Within DFT (r2SCAN), a neutral missing nickel atom (5-fold site) in Y₂MnNi₃Ga₄ in #115 (30-atom supercell, referenced to the pure elements) is found to have a defect formation energy of 0.91 eV.
Neutral interstitial hafnium in Hf₅In₃ in #193 (indium-rich, 32 atoms/cell) was studied in DFT (r2SCAN), where its defect formation energy equals 2.65 eV.
Neutral interstitial selenium in α-BiSeO₃Cl (24-atom supercell, referenced to the pure elements) was studied in DFT (PBEsol), where its defect formation energy equals 1.70 eV.
A neutral molybdenum-on-copper antisite in Mo₅CuAl₂ in #115 (32-atom supercell, referenced to the pure elements) was studied in DFT (r2SCAN), where its defect formation energy equals -1.61 eV.
A neutral missing palladium atom (site 1 of 3) in Pd₅Sn in #65 (palladium-rich, 36 atoms/cell) was studied in MS-PBEl (remark: doubtful: it includes the strain energy of another functional's geometry), where its defect formation energy equals 0.89 eV.
A neutral H interstitial in WPt6Ni in P4/mmm (32-atom cell, from the pure elements) was studied in hybrid DFT (HSE06) (remark: doubtful: it includes the strain energy of another functional's geometry), where its defect formation energy equals 0.32 eV.
A neutral Y-on-Ca antisite in CaYAgIn in F-43m (32-atom cell, from the pure elements) was studied in DFT (r2SCAN), where its defect formation energy equals -0.26 eV.
A neutral missing oxygen atom (site 1 of 4) in Mg₇CuO₈ in #123 (64-atom supercell, referenced to the pure elements) was studied in hybrid DFT (HSE06) (remark: doubtful: it includes the strain energy of another functional's geometry), where its defect formation energy equals 4.38 eV.
Within DFT (PBEsol), a neutral missing iodine atom (4-fold site) in KYIn₂I₆ in #146 (30-atom supercell, referenced to the pure elements) is found to have a defect formation energy of 3.03 eV.
Within r2SCAN+SOC, a neutral missing titanium atom in Ti₂SnN in #194 (32-atom supercell, referenced to the pure elements) is found to have a defect formation energy of 2.04 eV.
A neutral zinc-on-magnesium antisite (4-fold site) in ordered Mg₁.₅Zn₀.₅SnO₄ in #44 (28-atom supercell, referenced to the pure elements) was studied in DFT (PBEsol), where its defect formation energy equals 2.54 eV.
A neutral Pd vacancy in TaPd in P4/mmm (32-atom cell, Ta-rich) was studied in hybrid DFT (HSE06) (remark: doubtful: it includes the strain energy of another functional's geometry), where its defect formation energy equals 2.73 eV.